* inverse spinel Zn2SnO4 (Imma), (001) surface, ending in Zn over 2 O, from the bulk band edges: HSE06 E_vac − E_CBM 3.85 eV; vs experiment: Zn2SnO4 (Fd-3m): electron affinity 4.33 eV
* Ag2PdF6 (P42/mnm), (110) surface, ending in F over 2 F, from the bulk band edges: r2SCAN E_vac − E_CBM 6.52 eV
* CdBe4Te5 (0 0 1) surface (I-4m2), terminated by half a plane of Cd over Te, from the bulk band edges: HSE06 E_vac − E_CBM 1.81 eV
* MgCd3Te4 (1 0 0) surface (P-43m), terminated by half a plane of Cd over 2 Te, from the bulk band edges: r2SCAN+rVV10 E_vac − E_CBM 3.92 eV
* thorium germanate (1 0 0) surface (I41/amd), terminated by O over ThGeO2, from the bulk band edges: r2SCAN E_vac − E_CBM 2.87 eV
* Sr2CoTaO6 (1 1 0) surface (Fm-3m), terminated by half a plane of O over Sr2CoTaO2, from the bulk band edges: HSE06 E_vac − E_CBM 3.49 eV
* Li8TaNb7O24 (10-10) surface (R3), terminated by 4 O over Li4TaNb3O4, from the bulk band edges: HSE06 E_vac − E_CBM 3.42 eV
* magnesium sulfide (01-12) surface (R3m), terminated by half a plane of Mg over S, Mg, S and Mg, from the bulk band edges: r2SCAN E_vac − E_CBM 3.18 eV